Computed values

| Compound | Method | Remark | Reaction threshold energy from thermochemistry at 0 K [eV] |
|---|---|---|---|
| dissociative electron ionisation of an isolated ZnCl2(CO) molecule giving neutral ZnCl(CO), Cl⁺ and 2 outgoing electrons | r2SCAN-D4//ωB97X-D3(BJ) | not checked against measurements; a ligand is only loosely held, with no true bond | 17.49 |